{"formula": "gallium trichloride", "sg": "Cmce", "case": "(001) slab", "xc": "band alignment (HSE06, as a correction to r2SCAN+rVV10)", "remark": "about 0.4 eV less on a face of like energy", "lower of the HSE06 electron and hole injection barriers from GaAs [eV]": 0.42, "electron injection barrier from GaAs at the most stable face (HSE06) [eV]": 0.42}
{"formula": "vanadium pentoxide", "sg": "C2/m", "xc": "r2SCAN+D4", "magnetic moment per atom [μ_B/atom]": 0.0}
{"formula": "CuMgZnTe3", "sg": "C2/m", "case": "(11-8) surface", "xc": "r2SCAN+rVV10", "E_vac − E_F [eV]": 5.0}
{"formula": "Hf₂Nb₂Ge₂C₃", "sg": "R3̄m", "xc": "DFT (r2SCAN)", "formation enthalpy [eV per atom]": -0.7}
{"formula": "ThCoGa", "sg": "C2/m", "case": "(001) slab, no spin", "xc": "DFT (r2SCAN)", "E_vac − E_F [eV]": 2.7}
{"formula": "Mg₂Ti₃O₈", "sg": "P4₃32", "case": "(110) slab", "xc": "DFT (r2SCAN)", "surface energy σ [J/m^2]": 0.9}
{"formula": "copper ditelluride", "sg": "P3̄m1", "xc": "r2SCAN+D4", "mass density [g/cm³]": 7.58, "ΔE vs. competing phases [meV atom⁻¹]": 46, "density of states at the Fermi level [per eV per atom]": 0.50}
{"formula": "Cu₂TiSi₄O₁₂", "sg": "C2/m", "xc": "r2SCAN+U+rVV10", "energy per unit area required to peel a layer from the bulk [meV/Å²]": 15.2, "E_exf (no vdW term) [meV/Å²]": 2.9}
{"formula": "LaTa₃W₃MoS₁₄", "sg": "P6̄", "case": "no spin", "xc": "r2SCAN+rVV10", "theoretical smallest direct gap [eV]": 1.31}
{"formula": "Sc3Zr6Al2Ge6Te", "sg": "Pmmn", "xc": "r2SCAN+rVV10", "mass density [g/cm³]": 6.11, "ΔE vs. competing phases [meV atom⁻¹]": 55, "energy of cohesion [eV per atom]": 5.50, "density of states at the Fermi level [per eV per atom]": 0.44}
{"formula": "Sc₂Pd₆Be", "sg": "Fm3̄m", "xc": "DFT (r2SCAN)", "magnetic moment per atom [μ_B/atom]": 0.0}
{"formula": "Sr₂YS₃", "sg": "I4/mmm", "xc": "DFT-PBEsol", "modulus of elasticity in shear [GPa]": 42, "Young's modulus [GPa]": 105}
{"formula": "ZnGa₄As₄Te", "sg": "P3̄m1", "case": "(0001) slab", "xc": "r2SCAN+rVV10", "surface energy σ [J/m^2]": 0.2}
{"formula": "Na₃TlLa₄Se₈", "sg": "R3̄m", "xc": "DFT (r2SCAN)", "ionisation energy of a hydrogen-like donor [meV]": 64.2, "effective Bohr radius of a hydrogenic donor [Å]": 7.5, "hydrogenic acceptor binding energy [meV]": 28.6, "a_B* of a hydrogen-like acceptor [Å]": 16.1, "ε_static (point-charge screening)": 15.7}
{"formula": "Cd₂In₂Se₅", "sg": "P2₁", "xc": "hybrid DFT (HSE06)", "theoretical bandgap energy [eV]": 1.7}
{"formula": "HfInB", "sg": "P6̄m2", "xc": "r2SCAN+rVV10", "theoretical bandgap energy [eV]": 0.0}
{"formula": "Rb₅CuSb₂", "sg": "R3̄m", "xc": "r2SCAN+rVV10", "mass density [g/cm³]": 3.91, "ΔE vs. competing phases [meV atom⁻¹]": -5, "energy of cohesion [eV per atom]": 2.19}
{"formula": "Mo₃Te₄", "sg": "R3̄", "xc": "hybrid DFT (HSE06)", "theoretical bandgap energy [eV]": 0.0, "lab value": "band gap = 0 eV (hR15, a metal, no gap)"}
{"formula": "KNb₃Mo₂O₁₄", "sg": "R3̄m", "xc": "hybrid DFT (HSE06)", "formation enthalpy [eV per atom]": -2.4}
{"formula": "Ac₂AsSe", "sg": "R3̄m", "xc": "DFT (r2SCAN)", "formation enthalpy [eV per atom]": -2.0}
{"formula": "Cu₂Ti₃O₇", "sg": "P2₁/c", "xc": "DFT (r2SCAN)", "average volume per atom [Å³/atom]": 13}
{"formula": "TlIn₃(OH)₈F₄", "sg": "P1̄", "xc": "HSE06+D3", "average volume per atom [Å³/atom]": 11}
{"formula": "Mo10Ru15Ir14Zn21", "sg": "C2/m", "xc": "DFT (r2SCAN)", "formation enthalpy [eV per atom]": -0.2}
{"formula": "Ta3W5Mo4", "sg": "C2/m", "xc": "DFT-PBEsol", "modulus of elasticity in shear [GPa]": 129, "Young's modulus [GPa]": 335}